Ca<sub>5</sub>Nb<sub>4</sub>O<sub>15</sub> (space group P-3m1, no. 164)
functional: r²SCAN
energy spacing of the two uppermost valence bands: 0.00 eV

CaLa<sub>2</sub>MgIr (space group P4/mmm, no. 123)
functional: r²SCAN
density of states at the Fermi level: 0.55 per eV per atom